MgYNO (space group No. 123)
functional: HSE06
density ρ: 4.732 g cm⁻³
average distance from each atom to its closest neighbor: 2.249 Å
unit-cell edge length a: 3.343 Å
c: 4.498 Å
Mg-site bond length averaged over the 6 nearest neighbours: 2.325 Å

K3Ga3SeS2Te3 (space group P1)
functional: rVV10
density ρ: 4.064 g cm⁻³
average distance from each atom to its closest neighbor: 2.698 Å
unit-cell edge length a: 5.730 Å
b-axis length: 7.645 Å
c: 8.877 Å
K-site bond length averaged over the 4 nearest neighbours: 3.344 Å